Computed values

[r2SCAN+rVV10] dried amorphous SiO₂ with strained, exposed Si sites and 1.4 free OH/nm², band of the symmetric C-H stretch of CH3 bonded to Si (3 modes per cell) at the reacting site after the step O-H* + SiMe3(NMe2) → O-SiMe3* + HNMe2, computational cell 1.5 nm² in area (remark: such values missed their lab check in r2SCAN+rVV10; one small patch, and a learned potential made the glass; the product may have lower forms): minimum harmonic wavenumber among the band's modes = 3006 cm^-1, upper end of the band's harmonic frequency range = 3017 cm^-1
[r2SCAN+rVV10] unpassivated Si(100) reconstructed into asymmetric dimers with p(2×2) periodicity, band of the C-H stretch of CH2 bonded to C and N (mixed with the symmetric C-H stretch of CH3 bonded to N; the lower in wavenumber of 2 such; 2 modes per cell) at the reacting site after the step Hf(NEtMe)4 → Hf(NEtMe)3* + NEtMe*, computational cell 1.2 nm² in area (remark: the product may have lower forms): minimum harmonic wavenumber among the band's modes = 2909 cm^-1, upper end of the band's harmonic frequency range = 2926 cm^-1, vibrational wavenumber (harmonic, probing field normal to the surface) = 2926 cm^-1, IR frequency in the harmonic approximation, with the E-field along the surface = 2909 cm^-1